{"formula": "Hg2Cl3I", "sg": "Pmm2", "xc": "HISS", "calculated band gap Eg [eV]": 2.40}
{"formula": "CaGeTe2", "sg": "R-3m", "case": "at 3 GPa", "xc": "HSE06", "calculated band gap Eg [eV]": 2.06}
{"formula": "Na2La4Ta2S11O", "sg": "P1", "case": "at 6 GPa", "xc": "revPBE0", "calculated band gap Eg [eV]": 2.79}
{"formula": "ZrInSn", "sg": "Cmcm", "xc": "vdW-DF-cx", "calculated band gap Eg [eV]": 0.00}